* monoclinic vanadium oxydifluoride (VOF2) (space group No. 9), aluminum-on-vanadium substitution (Al_V), substitution level 1/8: DFT-PBEsol computed widest DOS gap near the Fermi level EF 1.087 eV, computed gap between the highest occupied and lowest unoccupied levels 0.000 eV
* stannite copper zinc germanium sulfide (space group No. 121), gallium-on-copper substitution (Ga_Cu), substitution level 1/10: MACE-MPA-0 (machine-learned potential) energy of substitution 0.39 eV
* trigonal CdCu6Mg3Si2 (space group No. 156): hybrid DFT (HSE06) computed band gap Eg 0.00 eV
* CoPt (space group R3m), (11-20) surface, 5.3 Å film: MEAM (force field) γ_surf 2.16 J/m2
* monoclinic Ag2BaS2Se2Sn (space group No. 5), (100) face, 4.1 Å thick film: DFT (r2SCAN) γ_surf 0.33 J/m2
* trigonal As2Mg2Zn (space group No. 156), gallium-on-zinc substitution (Ga_Zn), substitution level 1/6: DFT (r2SCAN) computed widest DOS gap near the Fermi level EF 0.615 eV, computed gap between the highest occupied and lowest unoccupied levels 0.000 eV
* rhombohedral Al5As4In2P3 (space group No. 160), antimony-on-arsenic substitution (Sb_As) (site 3 of 4), substitution level 1/12: DFT-PBEsol (remark: doubtful: it relaxed to a cell whose proportions differ from the given one's by over 8%) energy of substitution 0.69 eV
* V3W3Cr2, (010) film, about 8 Å thick ({110} on the underlying tetragonal axes), with Nb for the outermost V: DFT-PBEsol ⟨dNN⟩ 2.535 Å, vertical distance between the top and bottom atoms 6.819 Å, substituent–host nearest-neighbor distance in the film 2.603 Å
* trigonal S2SeZn3 (space group No. 156): DFT (r2SCAN) a-axis lattice constant 3.874 Å, lattice parameter c 9.497 Å
* monoclinic Mo5V4 (space group No. 12): DFT (r2SCAN) N(E) within ~0.2 eV of EF 0.612 states/eV per atom
* cubic CoMoTaTi (space group No. 216), (110) face, 4.3 Å thick film: DFT (r2SCAN) γ_surf 2.52 J/m2
* tetragonal SSnTe (space group No. 109), arsenic-on-tellurium substitution (As_Te), substitution level 1/8: DFT-PBEsol lattice parameter c 10.31 Å, ⟨d⟩ from the doped site to its 4 NNs 2.775 Å, relative change in mean atomic volume 0.151 %
* rhombohedral Ba2IrNiZn6 (space group No. 166): optB88-vdW N(E) within ~0.2 eV of EF 0.359 states/eV per atom
* monoclinic strontium selenite (SrSeO3) (space group No. 11), (100) face, 16.9 Å thick film: DFT (r2SCAN) conduction band minimum below the vacuum level 1.05 eV
* orthorhombic NiRhV2 (space group No. 63): PET-OMat-S (machine-learned potential) mean atomic volume 12.9 Å3/atom
* monoclinic InN6Sc2Y3 (space group No. 10): AM05 computed widest DOS gap near the Fermi level EF 0.324 eV, computed gap between the highest occupied and lowest unoccupied levels 0.324 eV